Computed values

r2SCAN+rVV10 gives AgGeSb2 (P21/m) a magnetic moment per atom of 0.00 μB per atom.
r²SCAN predicts that FeThN2 (P4/mmm) has a K_0 of 193 GPa.
r²SCAN predicts that MgVBe2 (P2/m) has a density of 2.96 g/cc, a decomposition energy ΔE_d (compound minus competing phases) of 239 meV atom⁻¹, an E_coh per atom of 3.44 eV/atom and a Fermi-level density of states of 0.29 per eV per atom.
r²SCAN predicts that W4Tc (I4/m) has a magnetic moment per atom of 0.00 μB per atom.
r²SCAN predicts that Co7Al (Im-3m) has a volume per atom of 11.2 Å3/atom.
r²SCAN gives Y3CuO5 (P21/m) a volume per atom of 14.3 Å3/atom.
r2SCAN+rVV10 predicts that W3S7 (P1) has a volume per atom of 19.4 Å3/atom.
r2SCAN+rVV10 predicts that Na4CdO3 (I-4m2) has a volume per atom of 14.4 Å3/atom.
HSE predicts that TbH3 (Pmmn) (remark: 4f levels left out) has a calculated VBM–CBM gap of 1.47 eV.
r²SCAN predicts that Sc2MoN (P21/m) has an E_form of -1.05 eV/atom.
r2SCAN+rVV10 predicts that V2AlAs3 (I4/mmm) has a maximum local magnetic moment of 1.91 Bohr magnetons, a saturation magnetization of 0.00 T, an abs(P(E_F)) of 0.00 % and a ferromagnetic stabilization energy relative to the lowest competing magnetic order of -116 meV per magnetic atom.
r²SCAN predicts that KCo3Ru4O12 (Im-3) has a magnetic moment per atom of 0.00 μB per atom.